DFT results

Task: estimate the DFT-LDA result for GeSi5 (space group R32).
Answer: calculated direct gap E_g,dir 0.914 eV